First-principles data

Crystal	Space group	System	expt.	Functional	Computed electronic band gap [eV]
TaTiSi	#139	-	-	HISS	0.0
Mo2Nb2CN3	#25	-	-	r2SCAN	0.0
ZnS	#160	(0001) biaxial strain, ε = +3%	unstrained ZnS (β, F-43m): band gap 3.6 eV (0 K)	DD-r²SCANH	3.6
ordered MgS0.2Te0.8	#160	-	-	r²SCAN0	3.7
RbLiMgS2	#119	fixed CsLiMgS2 cell	-	CAM-B3LYP	6.9
PdPtB2	#119	P = 4.5 GPa	-	HSE06	0.0
theta-Al2O3	#12	P = 1.5 GPa	Al2O3 (θ, C2/m) at ambient pressure: band gap 7.4 eV	DD-r²SCANH	8.5
TiPdSi	#187	fixed ScPdSi cell	-	HSE06	0.0
TiNbSn2As2	#99	-	-	LDA	0.0
Pb2SnSTeSe	C2	-	-	AM05	0.0
Hg2Zn2SSe3	#160	-	-	HISS+SOC	0.9
BeGaAlTe4	#82	(001) biaxial strain, ε = +0.8%	-	evGW0@r²SCAN	2.1
TaNb3V2C3	P3m1	-	-	HSE06	0.0
Cs2Cd2SSe2	#12	fixed Rb2Cd2SSe2 cell	-	RS-DDH	3.0
LiHgI3	C2/m	-	-	DD-r²SCANH	3.3
HfCoGe2	#129	(110) plane strained biaxially by +4.5%, remaining dimensions unchanged	-	r²SCAN+rVV10	0.0